RbMn2AsS (I4mm), transition: Néel by r²SCAN linear response → spin-wave velocity vsw from linear-response theory 41.0 km s⁻¹